r²SCAN predicts that ScY₂LaO in P4/mmm, tetragonal has a plasma frequency ω_p of 2.48 eV, a root-mean-square Fermi velocity of 2.53 ×10⁵ m/s, a ρ_0λ product of 22.3 ×10⁻¹⁶ Ω m², a lowest Drude plasma frequency of 2.11 eV, a maximum plasma frequency of 2.65 eV and a ρ × λ (best axis) of 20.0 ×10⁻¹⁶ Ω m².

r²SCAN predicts that Sc2Ni12As7 in P-6 has a plasma frequency ω_p of 1.77 eV, a root-mean-square Fermi velocity of 1.65 ×10⁵ m/s, a ρ_0λ product of 29.2 ×10⁻¹⁶ Ω m², a lowest Drude plasma frequency of 1.13 eV, a maximum plasma frequency of 2.62 eV and a ρ × λ (best axis) of 14.7 ×10⁻¹⁶ Ω m².

r²SCAN+rVV10 predicts that InY₄S₂ in Cmcm, orthorhombic has a plasma frequency ω_p of 2.56 eV, a root-mean-square Fermi velocity of 3.23 ×10⁵ m/s, a ρ_0λ product of 25.5 ×10⁻¹⁶ Ω m², a lowest Drude plasma frequency of 1.72 eV, a maximum plasma frequency of 3.19 eV and a ρ × λ (best axis) of 17.0 ×10⁻¹⁶ Ω m².

r²SCAN gives ordered Hf₁.₅Ti₁.₅In in Pmmm, orthorhombic a plasma frequency ω_p of 2.58 eV, a root-mean-square Fermi velocity of 2.74 ×10⁵ m/s, a ρ_0λ product of 21.5 ×10⁻¹⁶ Ω m², a lowest Drude plasma frequency of 2.46 eV, a maximum plasma frequency of 2.78 eV and a ρ × λ (best axis) of 18.6 ×10⁻¹⁶ Ω m².

r²SCAN gives CuSc₃Se in Cmcm, orthorhombic a plasma frequency ω_p of 2.47 eV, a root-mean-square Fermi velocity of 2.96 ×10⁵ m/s, a ρ_0λ product of 25.4 ×10⁻¹⁶ Ω m², a lowest Drude plasma frequency of 1.95 eV, a maximum plasma frequency of 3.21 eV and a ρ × λ (best axis) of 15.8 ×10⁻¹⁶ Ω m².

r²SCAN gives Ga₄AgIr₃La₂ in P4̄m2, tetragonal a plasma frequency ω_p of 3.79 eV, a root-mean-square Fermi velocity of 3.59 ×10⁵ m/s, a ρ_0λ product of 13.3 ×10⁻¹⁶ Ω m², a lowest Drude plasma frequency of 2.17 eV, a maximum plasma frequency of 4.39 eV and a ρ × λ (best axis) of 10.0 ×10⁻¹⁶ Ω m².

r²SCAN predicts that Ni₁₂VSb₃ in P4/mmm, tetragonal has a plasma frequency ω_p of 2.87 eV, a root-mean-square Fermi velocity of 2.25 ×10⁵ m/s, a ρ_0λ product of 15.0 ×10⁻¹⁶ Ω m², a lowest Drude plasma frequency of 2.33 eV, a maximum plasma frequency of 3.10 eV and a ρ × λ (best axis) of 13.2 ×10⁻¹⁶ Ω m².

r²SCAN gives Pd₅Sr₂Ge₄ in Cmce, orthorhombic a plasma frequency ω_p of 2.65 eV, a root-mean-square Fermi velocity of 3.72 ×10⁵ m/s, a ρ_0λ product of 27.7 ×10⁻¹⁶ Ω m², a lowest Drude plasma frequency of 2.11 eV, a maximum plasma frequency of 3.28 eV and a ρ × λ (best axis) of 19.0 ×10⁻¹⁶ Ω m².